Calculated properties

Within DFT (r2SCAN), Pb2ZrSnO6 (Pmm2) is found to have an energy relative to the Imm2 ordering of 8.482 meV/atom.
Within HSEsol, Cu₃BrI₂ (Cc) (remark: doubtful: it includes the strain energy of another functional's geometry) is found to have an energy relative to the Imm2 ordering of -0.216 meV/atom.
MgZn₂S₃ (Cc) was studied in PBEsol+D3(BJ) (remark: doubtful: it includes the strain energy of another functional's geometry), where its energy relative to the Imm2 ordering equals -0.414 meV/atom.
Within PET-MAD-S 1.6 (machine-learned potential), B₃As₂Sb (Cc) is found to have an energy relative to the Imm2 ordering of -1.114 meV/atom.
Within r2SCAN+rVV10, HfNb₃N₄ (C2/c) (remark: doubtful: it includes the strain energy of another functional's geometry) is found to have an energy relative to the Imm2 ordering of -8.206 meV/atom.
TiWTaC₃ (C2/m) was studied in DFT (PBE) (remark: doubtful: it includes the strain energy of another functional's geometry), where its energy relative to the Imm2 ordering equals 3.994 meV/atom.
Within DFT (PBE), Cd3SSe2 (Cm) is found to have an energy relative to the Imm2 ordering of 1.658 meV/atom.
Within PET-OMat-S (machine-learned potential), Ga₂AlSb₃ (Cm) is found to have an energy relative to the Imm2 ordering of -0.271 meV/atom.
Within rigid-ion Morse (force field), MgZn2O3 (Cm) is found to have an energy relative to the Imm2 ordering of 0.563 meV/atom.
Within DFT (PBE), CdZn₂Se₃ (Cc) is found to have an energy relative to the Imm2 ordering of -0.258 meV/atom.
Al3PAs2 (Cc) was studied in SCAN (remark: doubtful: it includes the strain energy of another functional's geometry), where its energy relative to the Imm2 ordering equals -0.243 meV/atom.
BaSrRu₂O₆ (Pmma) (Pmma order with 67% unlike pairs) was studied in DFT (PBEsol), where its energy relative to the Imm2 ordering equals 13.60 meV/atom.
Within WC, CdSn₂Se₂Te (C2) (C2 order with 50% unlike pairs) (remark: doubtful: it includes the strain energy of another functional's geometry) is found to have an energy relative to the Imm2 ordering of -0.872 meV/atom.